Calculated properties

Compound & Symmetry & Theory & Result \\
\hline
SnSi5 & C2/m & hybrid DFT (HSE06) & electron band mass 0.26 m₀ \\
Ga2In4N3As3 & P3m1, #156 & PET-OMAD-S (machine-learned potential) & Voigt–Reuss–Hill shear modulus 24.99 GPa; modulus of elasticity (Hill average) 67.94 GPa; C11 109.3 GPa; C12 67.91 GPa; C13 52.47 GPa; C33 164.7 GPa \\